DFT results

cubic FeCo3Si8 (space group Pm-3m, no. 221), spin-orbit: if heavy by isotropic Eliashberg theory in r²SCAN → isotropic Migdal–Eliashberg critical temperature 5.5 K
tetragonal HgZn10Tl (space group I4_1/amd, no. 141) by isotropic Eliashberg theory in r²SCAN → isotropic Migdal–Eliashberg critical temperature 0.7 K
Li3BO (space group R-3m), spin-orbit: if heavy by isotropic Eliashberg theory in r²SCAN → isotropic Migdal–Eliashberg critical temperature 4.7 K
Ti2Mo2CN3 (space group P63/mmc), spin-orbit: if heavy by isotropic Eliashberg theory in r²SCAN → isotropic Migdal–Eliashberg critical temperature 1.3 K
rhombohedral Al2B3 (space group R-3m, no. 166), spin-orbit: if heavy by isotropic Eliashberg theory in r²SCAN → isotropic Migdal–Eliashberg critical temperature 4.3 K
hexagonal Ti5ON4 (space group P6_3/mmc, no. 194) by isotropic Eliashberg theory in r²SCAN → isotropic Migdal–Eliashberg critical temperature 12.9 K
orthorhombic Y5In2O2 (space group Imma, no. 74) by isotropic Eliashberg theory in r²SCAN → isotropic Migdal–Eliashberg critical temperature 0.0 K
trigonal In2SnTe3 (space group P-3m1, no. 164), spin-orbit: if heavy by Eliashberg theory (on r²SCAN's linear response, with PBEsol's spin-orbit correction) → isotropic Migdal–Eliashberg critical temperature 4.7 K, r2SCAN superconducting critical temperature from the anisotropic Eliashberg equations with any spin–orbit coupling (SOC) correction applied 4.7 K, total EPC strength 0.94, logarithmic average phonon frequency ω_log in r2SCAN, including any spin-orbit correction 7.6 meV, γ (r2SCAN, with SOC correction if any) 12.29 mJ/(mol K²), r2SCAN London penetration depth λL in the clean limit, including any SOC correction 65 nm